Computed values

HSE06+D3(BJ) run on C10H2F4O2S in P-1 finished: wavenumber of the lowest-lying optical phonon at the Brillouin zone centre (negative if imaginary) = 38.65 1/cm
r2SCAN-L run on TaRhNi4 in F-43m, under biaxial strain of -1% in the (111) plane finished: density of states within about 0.2 eV of the Fermi energy = 1.074 states/eV per atom
PBEsol run on Hf2CrIr in P4/mmm finished: c12 = 171.2 GPa, c13 = 136.9 GPa, c33 = 309.3 GPa, c44 = 85.63 GPa, maximum local spin moment = 1.009 μB, Poisson's ratio ν_H in the Hill approximation = 0.337
PBEsol run on Cu2ZnPbTe4 in Aem2 finished: enthalpy of formation = -0.11 eV atom⁻¹
HLE17 run on ordered SnSe0.75Te0.25 in Pm finished: hole effective mass m_h* harmonically averaged over directions = 0.413 m₀
HISS run on GaB2NSb2 in P3m1 finished: density of states within about 0.2 eV of the Fermi energy = 0.043 states/eV per atom, polycrystalline shear modulus in the Voigt-Reuss-Hill approximation = 88.74 GPa, Hill Young's modulus E_H = 214.0 GPa, c11 = 250.7 GPa, c12 = 61.21 GPa, c13 = 41.56 GPa
PBEsol run on Ag2ZnSnS2Te2 in Ama2 finished: ρ = 5.637 g/cc, ⟨d_NN⟩ = 2.477 Å, lattice parameter a = 8.221 Å, unit-cell parameter b = 8.583 Å, c-axis lattice parameter = 12.01 Å
PBEsol run on MgAgScSe3 in Cm, same cell size and shape as MgAgGaSe3 (remark: doubtful) finished: hole effective mass m_h* harmonically averaged over directions = 1.151 m₀
r2SCAN run on Ni3Sn in Fm-3m finished: density of states within about 0.2 eV of the Fermi energy = 0.675 states/eV per atom, Fermi-surface average of v_F = 4.857 10⁵ m/s
r2SCAN run on Au2AgIn in I4/mmm, same cell size and shape as Au2CuIn finished: density of states within about 0.2 eV of the Fermi energy = 0.252 states/eV per atom, Fermi-surface average of v_F = 14.62 10⁵ m/s
HSE12s run on TaCoNiPt in F-43m finished: wavenumber of the lowest-lying optical phonon at the Brillouin zone centre (negative if imaginary) = 119.8 1/cm
PBEsol run on LuAlC in Cmcm (remark: without LO-TO splitting) finished: highest optical phonon frequency at Γ = 631 1/cm